Calculated properties

compound & symmetry & method & energy per atom referenced to the P21 structure [meV atom⁻¹] \\
\hline
AsOF & P21/c & vdW-DF3-opt2 & -10.72 \\